Calculated properties

- single-layer Al₂O₃ with an α-In₂Se₃-type structure, whole-layer polarization reversal at constant lattice, at s = 0 the fourfold-coordinated metal lies below and the sixfold above, s the path length counting all atoms: r²SCAN+rVV10 (remark: not checked against measurements) height of the middle anion above the metals' mean at s = 0.26 Å 0.20 Å, height of the middle anion above the metals' mean at s = 0.55 Å 0.18 Å, height of the middle anion above the metals' mean at s = 0.83 Å 0.15 Å, height of the middle anion above the metals' mean at s = 1.04 Å 0.11 Å, height of the middle anion above the metals' mean at s = 1.38 Å 0.05 Å, height of the middle anion above the metals' mean at s = 1.66 Å 0.01 Å